[GGA-PBEsol] Hf4PdGa (P4/mcc), Ni substituting for Pd, 1 in 4: density of states within about 0.4 eV of the Fermi level = 1.066 states/eV per atom
[GGA-PBEsol] Bi3Sb5P6Se2 (Cm): density of states within about 0.4 eV of the Fermi level = 0.349 states/eV per atom, energy of mixing from Bi4P3Se and Sb4P3Se in the Pm structure = -0.640 meV/atom
[GGA-PBEsol] Bi2PdZr6 (P31m): density of states within about 0.4 eV of the Fermi level = 0.769 states/eV per atom
[TM] ordered Ta0.5Nb0.5W0.5Mo0.5 (Cmmm): density of states within about 0.4 eV of the Fermi level = 0.742 states/eV per atom